Computed values

According to HSE06 hybrid DFT, the point defect Zn_Si in PtY2Si3 (#191) (1-in-12 replacement) has an electronic density of states near the Fermi level (within about 0.4 eV) of 0.303 states/eV per atom.
According to PBEsol+D3(BJ), Si4C3Ge (#26) (remark: doubtful: it includes the strain energy of another functional's geometry) has an E_f of 0.02 eV per atom.
According to HSE12s, RuY6Sb2 (#189) has an electronic density of states near the Fermi level (within about 0.2 eV) of 0.872 states/eV per atom.
According to HISS, Al2InN3(100) (#44) (9.6 Å thin film) has a calculated energy band gap of 3.22 eV.
At the r2SCAN meta-GGA level, PtIrSi(110) (#216) (8.0 Å thin film) shows a mean distance to the closest neighbouring atom of 2.408 angstrom, a film thickness measured between the outermost atomic centers of 5.966 angstrom and a shortest nearest-neighbor distance of 2.371 angstrom.
According to B3LYP, Al4CdP4Se (#160) has a calculated maximum gap around the Fermi energy of 2.927 eV and a calculated E_LUMO − E_HOMO of 2.927 eV.
At the r2SCAN meta-GGA level, Y4Ge2N(001) (#139) (7.5 Å thin film) shows an electronic density of states near the Fermi level (within about 0.2 eV) of 0.713 states/eV per atom.
According to r2SCAN meta-GGA, a neutral U vacancy in UMn4P2 (P42/mnm) (28-atom cell, from the pure elements) (remark: doubtful: it includes the strain energy of another functional's geometry) has a ΔE_f of 0.45 eV.